Simulation summary

Crystal & Space group & System & Method & Remark & Result \\
\hline
Yb2MnSe4 & I4_1/amd, #141 & Cr_Mn, substituted fraction x = 1/4 & DFT-PBEsol & doubtful & DOS within ~0.4 eV of E_F 2.596 states/eV per atom; DOS spin polarization near E_F 62.88 %; total magnetization of the cell 11 μ_B \\
Pd12In3Sn & P4/mmm, #123 & - & r2SCAN+SOC & - & DOS within ~0.4 eV of E_F 0.667 states/eV per atom \\
W2VSnS8 & Cm & Mo substituting for W (site 1 of 2), 1 in 4 & r2SCAN+rVV10 & doubtful: it includes the strain energy of another functional's geometry & energy of substitution -0.26 eV \\
ZrPtGe & Pnma, #62 & - & optB88-vdW & doubtful: it includes the strain energy of another functional's geometry & ΔH_f -0.96 eV/atom \\
Ta5VNi2 & P-4m2 & - & DFT-PBEsol & - & atomic volume 15.4 Å^3/atom \\
NiCN2 (nickel carbodiimide) & Cmcm, #63 & - & BEEF-vdW & - & highest spin magnetic moment among all atomic sites 1.161 μ_B \\
Pd3Au2AgSn6 (100) surface & C2/m, #12 & 6.6 Å thick & DFT-HSE06 & - & calculated band gap 0.00 eV \\
PtPd4Cu3 & Pmma, #51 & V_Cu^{×} (site 1 of 3), 32-atom host supercell & DFT-PBEsol & - & DOS within ~0.4 eV of E_F 1.000 states/eV per atom \\
TaP2 (tantalum diphosphide) & P-1, #2 & - & M06-SX & - & calculated band gap 0.00 eV \\
GaAlAsSb & R3m & Zn substituting for Ga (next to 4 As), 1 in 8 & r2SCAN+SOC & - & energy of substitution 0.39 eV \\
geikielite (magnesium titanate) & R-3, #148 & Hf_Mg, substituted fraction x = 1/8 & DFT-r2SCAN & - & total magnetization of the cell 1.999 μ_B; highest spin magnetic moment among all atomic sites 0.276 μ_B \\
HfSnSe4 & P2_1/m, #11 & ultrathin sheet, number of layers: 2 & DFT (LDA) & - & electron affinity χ 5.48 eV \\